Simulation summary

compound & symmetry & system & theory & remark & net spin moment of the cell [μB] & largest spin moment on one atom [μB] \\
\hline
Al$_{2}$GaInN$_{4}$ & P-42m & lead substitutional on gallium (Pb$_{\mathrm{Ga}}$), 1 in 4 & r²SCAN & - & 0.925 & 0.140 \\
SbSBr (antimony sulfide bromide) & Pnma & neutral missing bromine atom (V$_{\mathrm{Br}}$), 24-atom cell & LDA & doubtful & 0.284 & 0.061 \\